Computed values

* ScZrP2 (P4/mmm, No. 123), Sb_{P} (next to 2 Sc and 4 Zr), 1 of 16 replaced: PET-OMAD-S (machine-learned potential) substitutional energy 1.99 eV
* OII-HfO2, Ag_{Hf}, 1 of 8 replaced: HSE06 substitutional energy 14.00 eV
* L21 NbCo2Al, Ni_{Co}, 1 of 16 replaced: r2SCAN substitutional energy -0.05 eV
* alpha-TeO2, H_{O}, 1 of 16 replaced: PBEsol substitutional energy 3.30 eV
* MgZn3Sn2O8 (C2/m, No. 12), S_{O} (next to 1 Mg, 2 Sn and 1 Zn), 1 of 16 replaced: r2SCAN+D3(BJ) (remark: doubtful: it includes the strain energy of another functional's geometry) substitutional energy 3.19 eV
* Na4AgCl5 (C2/m), Te substituting for Cl (site 2 of 3), 1 in 15: r2SCAN substitutional energy 3.99 eV
* Hf3ZrS2Se6 (P3m1), N substituting for S (site 1 of 2), 1 in 8: rVV10 (remark: doubtful) substitutional energy 1.42 eV
* AgTeO3 (P21/m, No. 11), Hg_{Ag} (6-fold site), 1 of 8 replaced: r2SCAN substitutional energy 0.94 eV
* Ga5Al3AsSb7 (Pmm2, No. 25), Sn_{Al} (site 2 of 3), 1 of 6 replaced: LDA (remark: doubtful: it includes the strain energy of another functional's geometry) substitutional energy 0.70 eV
* Sr5Au4Ge (P4/mmm), La substituting for Sr (site 3 of 3), 1 in 20: PBEsol (remark: doubtful) substitutional energy -0.30 eV
* Ti2W2C3 (R3m), Hf substituting for Ti (3-fold site), 1 in 8: PBEsol substitutional energy 0.20 eV
* Hf3GeO8 (I-42m), Sc substituting for Hf (8-fold site), 1 in 12: MACE-MPA-0 (machine-learned potential) substitutional energy 2.17 eV